{"compound": "rhombohedral ZrSeHI", "space_group": "R3m", "system": "2D sheet, 2 layers", "method": "LDA", "theoretical minimum vertical band gap [eV]": 0.242}
{"compound": "Zr2SSeTe2", "space_group": "Pm", "system": "sheet, 1 layer", "method": "HISS+SOC", "theoretical minimum vertical band gap [eV]": 0.372}
{"compound": "(11-20) trigonal Be2HgZnTe4 surface", "space_group": "P3m1", "system": "4.2 Å film", "method": "HSE06", "theoretical minimum vertical band gap [eV]": 3.307}
{"compound": "TiMoGe4", "space_group": "F222", "system": "(110) surface, 8.5 Å film", "method": "HSE06", "theoretical minimum vertical band gap [eV]": 0.351}
{"compound": "Fr5Br2I3", "space_group": "C2/m", "method": "GGA-PBEsol", "theoretical minimum vertical band gap [eV]": 3.492}
{"compound": "CsKSiH6", "space_group": "F-43m", "system": "(110) surface, 11.4 Å film", "method": "MS-B86bl", "theoretical minimum vertical band gap [eV]": 2.904}
{"compound": "(10-10) rhombohedral CdHgS2 surface", "space_group": "R-3m", "system": "7.1 Å film", "method": "r²SCAN", "theoretical minimum vertical band gap [eV]": 0.592}
{"compound": "(100) orthorhombic CdHgSSe surface", "space_group": "Pmn21", "system": "4.2 Å film", "method": "r²SCAN", "theoretical minimum vertical band gap [eV]": 2.095}